[r2SCAN meta-GGA] HfTiN2 [#194]: plasmonic quality factor −ε1/ε2 at 633 nm = 0.35, opaque-surface solar absorptance α_sol = 41 %, VLT (10 nm film) = 22 %, bandwidth of hyperbolic dispersion = 0.00 eV, avg. Im ε_inter for λ from 800 to 2500 nm = 28
[r2SCAN meta-GGA] Co2N (dicobalt nitride) [#58]: plasmonic quality factor −ε1/ε2 at 633 nm = 0.17, opaque-surface solar absorptance α_sol = 39 %, VLT (10 nm film) = 19 %, bandwidth of hyperbolic dispersion = 0.00 eV, avg. Im ε_inter for λ from 800 to 2500 nm = 53
[r2SCAN meta-GGA] beta-pyrochlore KOs2O6: plasmonic quality factor −ε1/ε2 at 633 nm = 0.94, opaque-surface solar absorptance α_sol = 55 %, VLT (10 nm film) = 74 %, avg. Im ε_inter for λ from 800 to 2500 nm = 22
[r2SCAN meta-GGA] PrMgGa [#189]: plasmonic quality factor −ε1/ε2 at 633 nm = 0.11, opaque-surface solar absorptance α_sol = 41 %, VLT (10 nm film) = 20 %, bandwidth of hyperbolic dispersion = 0.00 eV, avg. Im ε_inter for λ from 800 to 2500 nm = 38
[r2SCAN meta-GGA] Mg3Ni20P6 [#225]: plasmonic quality factor −ε1/ε2 at 633 nm = 0.35, opaque-surface solar absorptance α_sol = 42 %, VLT (10 nm film) = 31 %, avg. Im ε_inter for λ from 800 to 2500 nm = 46
[r²SCAN+rVV10] BaSbBr [P21/m]: plasmonic quality factor −ε1/ε2 at 633 nm = 0.09, opaque-surface solar absorptance α_sol = 61 %, VLT (10 nm film) = 49 %, bandwidth of hyperbolic dispersion = 0.00 eV, avg. Im ε_inter for λ from 800 to 2500 nm = 12
[r²SCAN+rVV10] hexagonal Sb2Te [P-3m1]: plasmonic quality factor −ε1/ε2 at 633 nm = 0.22, opaque-surface solar absorptance α_sol = 31 %, VLT (10 nm film) = 9 %, bandwidth of hyperbolic dispersion = 0.00 eV, avg. Im ε_inter for λ from 800 to 2500 nm = 49
[r²SCAN+rVV10] BaAuBi [#109]: plasmonic quality factor −ε1/ε2 at 633 nm = 0.13, opaque-surface solar absorptance α_sol = 54 %, VLT (10 nm film) = 36 %, bandwidth of hyperbolic dispersion = 0.00 eV, avg. Im ε_inter for λ from 800 to 2500 nm = 13
[r2SCAN meta-GGA] BaSrZnGe [#216]: plasmonic quality factor −ε1/ε2 at 633 nm = 0.10, opaque-surface solar absorptance α_sol = 40 %, VLT (10 nm film) = 23 %, avg. Im ε_inter for λ from 800 to 2500 nm = 46
[r²SCAN+rVV10] Cs2InSbI6 [#148]: plasmonic quality factor −ε1/ε2 at 633 nm = 0.14, opaque-surface solar absorptance α_sol = 66 %, VLT (10 nm film) = 66 %, bandwidth of hyperbolic dispersion = 0.00 eV, avg. Im ε_inter for λ from 800 to 2500 nm = 8.3
[r²SCAN+rVV10] AuTe2I [#51]: plasmonic quality factor −ε1/ε2 at 633 nm = 0.03, opaque-surface solar absorptance α_sol = 50 %, VLT (10 nm film) = 33 %, bandwidth of hyperbolic dispersion = 0.00 eV, avg. Im ε_inter for λ from 800 to 2500 nm = 21
[r2SCAN meta-GGA] SrCaF5 [#123]: plasmonic quality factor −ε1/ε2 at 633 nm = 0.16, opaque-surface solar absorptance α_sol = 82 %, VLT (10 nm film) = 96 %, bandwidth of hyperbolic dispersion = 0.10 eV, avg. Im ε_inter for λ from 800 to 2500 nm = 5.3
[r2SCAN meta-GGA] Sc2Ir3Ga [#164]: plasmonic quality factor −ε1/ε2 at 633 nm = 0.20, opaque-surface solar absorptance α_sol = 42 %, VLT (10 nm film) = 28 %, bandwidth of hyperbolic dispersion = 0.00 eV, avg. Im ε_inter for λ from 800 to 2500 nm = 54
[r2SCAN meta-GGA] SrPd [#62]: plasmonic quality factor −ε1/ε2 at 633 nm = 0.12, opaque-surface solar absorptance α_sol = 48 %, VLT (10 nm film) = 41 %, bandwidth of hyperbolic dispersion = 0.00 eV, avg. Im ε_inter for λ from 800 to 2500 nm = 32
[r2SCAN meta-GGA] ScMo2Al [#216]: plasmonic quality factor −ε1/ε2 at 633 nm = 0.01, opaque-surface solar absorptance α_sol = 41 %, VLT (10 nm film) = 26 %, avg. Im ε_inter for λ from 800 to 2500 nm = 61
[r²SCAN+rVV10] Rb2HgPtBr6 [#225]: plasmonic quality factor −ε1/ε2 at 633 nm = 0.97, opaque-surface solar absorptance α_sol = 56 %, VLT (10 nm film) = 75 %, avg. Im ε_inter for λ from 800 to 2500 nm = 20